## Zn3Mg2S2Se3 (Imm2)
DD-r²SCANH+SOC results
calculated smallest direct gap: 3.549 eV

## C5H3Cl2N (Fmm2)
GW (G0W0@r²SCAN) results
calculated smallest direct gap: 6.684 eV

## PtLaSbO6 (P312)
DFT (PBEsol) results
calculated smallest direct gap: 2.435 eV

## MgPb2Zn3Te6 (P3m1)
r²SCAN+D3(BJ) results
calculated smallest direct gap: 1.527 eV

## Sn2BO3Br (P321), same cell size and shape as Pb2BO3Br
DFT (r2SCAN) results
calculated smallest direct gap: 3.124 eV

## CaCdAs (C2/m)
DFT-LDA results
calculated smallest direct gap: 1.130 eV

## BiScPb2O6 (Fm-3m), same cell size and shape as Ba2ScBiO6
vdW-DF3-opt1 results
calculated smallest direct gap: 1.604 eV

## InSiO3 (P-31m), -3% strain along the [1-100] axis, no transverse cell relaxation
DFT (r2SCAN) results
calculated smallest direct gap: 2.986 eV

## Au2Ca2STeF2 (P4mm)
vdW-DF3-opt1 results
remark: doubtful: the gap is so narrow that the bands may be crossed or inverted
calculated smallest direct gap: 0.207 eV

## PtSn2Se5S (Cm)
HSE06+D3(BJ) results
calculated smallest direct gap: 1.582 eV

## SnHfO4 (I-4m2)
hybrid DFT (HSE06) results
calculated smallest direct gap: 5.242 eV

## AgKC2 (P42/mmc)
DD-PBE0 results
calculated smallest direct gap: 4.500 eV

## Pb6SSeTe4 (Cm), -2% biaxial strain in the (100) plane
WC results
calculated smallest direct gap: 0.521 eV

## iodine trichloride (ICl3) (P-1), at 1 GPa
r²SCAN+D3(BJ) results
calculated smallest direct gap: 1.792 eV

## Sn2H2Cl4 (P21/c), -1% (001) biaxial strain
hybrid DFT (HSE06) results
calculated smallest direct gap: 4.367 eV

## tetragonal CHN (I4mm), at 1 GPa
optB86b-vdW results
calculated smallest direct gap: 6.236 eV